Task: estimate the r²SCAN result for In$_{2}$CuAsS$_{2}$ in I-4m2, tetragonal.
Answer: net magnetization 0.0 Bohr magnetons per atom

Task: estimate the r2SCAN+U result for distrontium copper trioxide (Sr$_{2}$CuO$_{3}$) in Immm, orthorhombic.
Answer: net magnetization 0.0 Bohr magnetons per atom

Task: estimate the r²SCAN result for CuNiSc$_{4}$ in F-43m, cubic.
Answer: net magnetization 0.0 Bohr magnetons per atom

Q: What does r2SCAN+rVV10 give for Al$_{2}$Cd$_{3}$Ge$_{3}$O$_{12}$ in Ia-3d, cubic?
A: The net magnetization is 0.0 Bohr magnetons per atom.

Q: What does HSEsol give for SnIn$_{16}$Ge$_{7}$Te$_{32}$ in I-4, tetragonal?
A: The net magnetization is 0.0 Bohr magnetons per atom.

Q: What does r²SCAN give for SnTi$_{3}$Ca$_{4}$Si$_{4}$O$_{20}$ in P-1, triclinic?
A: The net magnetization is 0.0 Bohr magnetons per atom.

Q: What does r²SCAN give for Fe3C in P6322?
A: The net magnetization is 1.7 Bohr magnetons per atom.
When Fe3C (cementite, Pnma) is measured, the saturation moment per atom is 1.2 μB (291 K, average per Fe atom at 18 C).

Task: estimate the r²SCAN result for Mo$_{5}$Ge$_{3}$C in P6$_{3}$/mcm, hexagonal.
Answer: net magnetization 0.0 Bohr magnetons per atom

Task: estimate the r²SCAN result for Ir$_{7}$ScMg$_{8}$F$_{48}$ in R-3, rhombohedral (remark: the magnetic order is undecided).
Answer: net magnetization 0.1 Bohr magnetons per atom

Task: estimate the PBE0 result for pyrochlore Y2Ge2O7 in Fd-3m.
Answer: net magnetization 0.0 Bohr magnetons per atom

Q: What does r2SCAN+rVV10 give for Hf$_{3}$Na$_{2}$Te$_{6}$ in C2/m, monoclinic?
A: The net magnetization is 0.0 Bohr magnetons per atom.

Q: What does r2SCAN+rVV10 give for PdCa$_{3}$Sb$_{2}$ in Pnma, orthorhombic?
A: The net magnetization is 0.0 Bohr magnetons per atom.